the corundum-structured alumina(0001)/cadmium(0001) interface was studied in r2SCAN+rVV10 (remark: this method failed a lab check: a work of adhesion's change between two substrates), where its work of separation (WoS) equals 0.81 J/m^2 and its effective work of adhesion min(W_sep, 2γ_metal) equals 0.81 J/m^2.